First-principles data

| Compound | Case | Functional | Remark | Core-level O 1s binding energy (from the vacuum level of the adsorbate-free surface, calibrated to one measured line) [eV] | Core-level O 1s binding-energy shift (relative to the substrate's own line) [eV] |
|---|---|---|---|---|---|
| clean m-HfO2(-111) | surface O atom (bonded to 2 Hf, and to Ge of the adsorbate; 0.1 Å above the adsorbate-free surface's top heavy atom) beside reacted GeCl4 (split into Cl3Ge (on Hf and O) and Cl (on Hf)), adsorbate coverage of 0.76 per nm² | PBEsol ΔSCF on r²SCAN+rVV10 geometries | its lab check passed, but had no case like this; other products may be lower | 536.87 | 1.22 |
| a-SiO2 (4.1 F/nm²) | O atom (bonded to C and Hf, and to Si of the surface) of intact adsorbed Hf(OMe)4, adsorbate coverage of 0.69 per nm² | PBEsol ΔSCF on r²SCAN+rVV10 geometries | its lab check passed, but had no case like this; one small patch, and a learned potential made the glass; the surface is metastable, as it has a lower form; at best metastable, as a reacted form is lower | 539.07 | 0.29 |